DFT results

According to HSE06 hybrid DFT, MgCdHg4Te6 in P3m1 (+1.5% biaxial strain in the (0001) plane) has a calculated minimum direct band gap of 0.355 eV, an energy difference ΔE with respect to the unstrained lattice of 3.700 meV/atom and an average of the two in-plane principal stresses (tension taken as positive) of 1.211 GPa.